| Formula | System | Method | Remark | Result |
|---|---|---|---|---|
| C on O's site with added H near the interface of amorphous Al2O3 on amorphous InGaZnO4 | 1.2 Å into the amorphous InGaZnO4 from interface 1 | HSE06 | one site in one model; the passivant doesn't stay bonded at the defect; this method missed its lab check | isotropic C-13 HFC of the atom with the most spin, q = +2 57.5 MHz |
| C replacing O, plus added H, near the interface of an amorphous Al2O3 layer on amorphous InGaZn4O7 | in the amorphous Al2O3, 0.3 Å away from interface 1 | HSE06 | one site in one model; this method missed its lab check | isotropic C-13 HFC of the atom with the most spin, q = 0 61.7 MHz |